{"formula": "LaBrI2", "sg": "P2_1/m", "xc": "PET-OMat-S (machine-learned potential)", "incompressibility [GPa]": 18}
{"formula": "Co3Al2Si", "sg": "P4/mmm", "xc": "LDA+SOC", "magnetic moment per atom [μ_B/atom]": 0.14}
{"formula": "Y4NbV3Si4", "sg": "I-42m", "xc": "DFT-PBEsol", "remark": "without LO-TO splitting", "highest optical phonon frequency at Γ [1/cm]": 361}
{"formula": "Ti3ZnAl3Si2", "sg": "P-62m", "case": "keeping the Sc3ZnAl3Si2 lattice", "xc": "PBEsol+SOC", "magnetic moment per atom [μ_B/atom]": 0.05}
{"formula": "Na2HgGeTeSSe2", "sg": "P1", "xc": "PET-OMAD-S (machine-learned potential)", "atomic volume [Å³ per atom]": 26.7}
{"formula": "Na3Ba2CaP2Sb", "sg": "Amm2", "xc": "DFT-r2SCAN", "low-frequency dielectric constant": 21.9}
{"formula": "Na2PtF6", "sg": "Fm-3m", "xc": "DFT-PBEsol", "lowest optical phonon frequency at Γ (imaginary shown as negative) [1/cm]": -121.8, "direction-averaged optical dielectric constant": 2.334, "n_avg (long-wavelength limit, mean over directions)": 1.528, "extraordinary minus ordinary refractive index": 0.000, "lab value": "Na2PtF6 (P321): refractive index 1.469 (single crystal, middle principal value)"}
{"formula": "CsRb2Ir3Te6", "sg": "Cm", "xc": "mBJ", "theoretical Eg (direct) [eV]": 1.526}
{"formula": "TiRu3B", "sg": "Pm-3m", "xc": "DFT-HSE06", "density of states within about 0.2 eV of the Fermi energy [states/eV per atom]": 0.261}
{"formula": "Zr2RuSi2", "sg": "Immm", "xc": "DFT-PBEsol", "remark": "without LO-TO splitting", "highest optical phonon frequency at Γ [1/cm]": 445}
{"formula": "SrIrCuZn", "sg": "R3m", "case": "-1.5% uniaxial strain along [1-100]", "xc": "DFT-r2SCAN", "density of states within about 0.2 eV of the Fermi energy [states/eV per atom]": 0.423, "average Fermi velocity [10⁵ m/s]": 5.059, "ΔE vs. the undeformed cell [meV/atom]": 2.038, "uniaxial stress (tension positive) [GPa]": -2.098}
{"formula": "Si3C2", "sg": "Cm", "xc": "DFT-PBEsol", "density of states within about 0.2 eV of the Fermi energy [states/eV per atom]": 0.145}